Crystal & Symmetry & Case & Theory & Remark & Isotropic part of the nitrogen-14 hyperfine tensor [MHz] & Nitrogen-14 anisotropic hyperfine parameter (A∥ − a)/2 [MHz] & ¹⁴N nuclear quadrupole coupling constant [MHz] & η$_Q$ & Atomic spin population (Voronoi partitioning) [electrons] & net s-electron spin within the atom's projector augmented-wave sphere [electrons] \\
\hline
wurtzite aluminum nitride & P6$_3$mc & Ge$_{\mathrm{Al}}$-Si$_{\mathrm{Al}}$, charge +1, spin 1/2, about Cs symmetry, nucleus: N with 3 Al at 1.90 to 1.91 Å and 1 Ge at 1.93 Å, 1.93 Å from the atom with the most spin, mean of 2 alike & HSE06 & this charge is never the stable one & 28.3 & 2.65 & 1.71 & 0.09 & 0.057 & 0.009 \\